Task: estimate the r²SCAN result for Ta3V3B8 in Cm (under biaxial strain of -1.2% in the (001) plane).
Answer: near-Fermi-level density of states (DOS, window half-width ≈ 0.4 eV) 0.326 states/eV per atom, strain energy 5.797 meV atom⁻¹ and ⟨σ∥⟩ (tension positive) -8.169 GPa

Task: estimate the GGA-PBEsol result for KCo2Ga9 in P6/mmm.
Answer: near-Fermi-level density of states (DOS, window half-width ≈ 0.4 eV) 0.243 states/eV per atom

Task: estimate the rev-vdW-DF2 result for Ge3Bi2Te6 in R3m (under biaxial strain of -0.8% in the (0001) plane).
Answer: near-Fermi-level density of states (DOS, window half-width ≈ 0.4 eV) 0.197 states/eV per atom, strain energy 0.908 meV atom⁻¹ and ⟨σ∥⟩ (tension positive) -0.493 GPa

Task: estimate the GGA-PBEsol result for Nb2TiWO8 in Cm (under 9 GPa pressure).
Answer: near-Fermi-level density of states (DOS, window half-width ≈ 0.4 eV) 0.274 states/eV per atom

Q: What does GGA-PBE give for Hf2ZrNbO8 in Pmm2 (under biaxial strain of +2% in the (001) plane) (remark: doubtful: the average over energy may be far from the value at the Fermi level itself, and can even change the other way)?
A: The near-Fermi-level density of states (DOS, window half-width ≈ 0.4 eV) is 0.253 states/eV per atom.

Task: estimate the r²SCAN+SOC result for W3Mo5N8 in Pmm2 (ordering with Pmm2 symmetry, 31% of pairs unlike).
Answer: near-Fermi-level density of states (DOS, window half-width ≈ 0.4 eV) 0.349 states/eV per atom

Task: estimate the PBEsol+D3(BJ) result for SbBr4 in Cmmm (on the lattice of SbI4).
Answer: near-Fermi-level density of states (DOS, window half-width ≈ 0.4 eV) 0.636 states/eV per atom

Q: What does GGA-PBEsol give for Sn2Cu5Te7 in C2 (-2% uniaxial strain along [001])?
A: The near-Fermi-level density of states (DOS, window half-width ≈ 0.4 eV) is 0.267 states/eV per atom, the strain energy is 1.319 meV atom⁻¹ and the σ (uniaxial, tension positive) is -0.804 GPa.